Computed values

With rev-vdW-DF2, we obtain for atomic F adsorbed on Ru/Si-terminated CsCl-type RuSi(110) precovered with 10.3 F per nm² (simulation cell of 0.97 nm² in the surface plane) (remark: the surface itself rearranges; the layer rearranges into a lower form than its reference; an adsorbed state may be short-lived; the search may have missed a lower arrangement of the layer; may include a further rebuilding of the surface; the layer is metastable) a shortest F–Si bond length between adsorbate and surface of 1.60 Å.
Calculations on SF<sub>6</sub>(ads) on bare β-phase Si<sub>3</sub>N<sub>4</sub>(0001) (molecular adsorption, coverage 0.67 nm⁻²) with r²SCAN+rVV10 (remark: the surface is metastable, as it has a lower form; at best metastable, as a reacted form is lower in r2SCAN+rVV10) yield a shortest bond from adsorbate F to surface Si of 1.92 Å and a maximum change in S–F bond length upon adsorption of 0.147 Å.
With rev-vdW-DF2, we obtain for MoF6 adsorbed on Si-terminated tetragonal MoSi2(112) precovered with 4.8 I per nm² (1.24 nm² cell) (remark: the surface itself rearranges; the layer rearranges into a higher form than its reference, and a lower one may exist; a ligand has nearly left the adsorbed molecule) a shortest F–Si bond length between adsorbate and surface of 1.69 Å and a longest Mo–F bond in the adsorbed species of 2.37 Å.